formula  symmetry  method  remark  net magnetization [Bohr magnetons per atom]
Ga2TaNb3O12  No. 8  r2SCAN  -  0.00
WTe2 (tungsten telluride)  No. 166  r2SCAN+rVV10  -  0.00
CsNaY3(O2)F9  P-6m2  r2SCAN+rVV10  -  0.00
Mo2OsAl4B2  No. 65  r2SCAN  -  0.00
LaAu2Zn3  No. 191  r2SCAN  -  0.00
Be5ZnAs2Se3  No. 119  r2SCAN+rVV10  -  0.00
Sc3ZrNb2N6  No. 63  r2SCAN  -  0.00
BiNbO2(SeO3)2  No. 39  r2SCAN+rVV10  -  0.00
Ba2C12HF  P3m1  r2SCAN  the magnetic order is undecided  0.04
Hf3Be4C5  No. 166  r2SCAN  -  0.00
Mg2TiO3  No. 164  r2SCAN+U  -  0.00
CsHg2F6  No. 225  r2SCAN  -  0.00
CaMgZn4Al4Ge4  No. 156  r2SCAN  -  0.00
Gd2AsO2  No. 2  r2SCAN  -  0.00
Y2BiSbTe2  No. 129  r2SCAN+rVV10  -  0.00
TlV3O8  P21/m  r2SCAN  -  0.00